First-principles data

Within MACE-MPA-0 (machine-learned potential), Ga2AlBP4 (space group Amm2) is found to have a formation energy per atom of -0.28 eV atom⁻¹.

HfSi3C4 (space group Amm2) (at the lattice parameters of TiSi3C4) was studied in DFT (r2SCAN), where its calculated band-gap energy equals 1.12 eV.

Mo2WRu3Ni6 (space group C2/m) (-3.6% (001) biaxial strain) was studied in DFT (r2SCAN), where its calculated band-gap energy equals 0.00 eV.

wurtzite-derived Mg2SbN3 (space group Cmc21) was studied in r2SCAN+SOC, where its calculated minimum direct band gap equals 1.983 eV.